Task: estimate the RPBE on rescaled rev-vdW-DF2 geometries result for Ag substituting for one Ti atom 1.0 Å beneath the Si-terminated (021) surface of C49-TiSi2 (a < c < b, off-site Ag after relaxation) (remark: the same calculation in rev-vdW-DF2 missed its lab check on pure metals; the real surface would probably be partly covered by its own adatoms).
Answer: substitution energy E_sub (Ag on the Ti site, elemental solid reference states) 2.30 eV and ΔE_seg (this site minus the equivalent site at 4.5 Å depth) -1.77 eV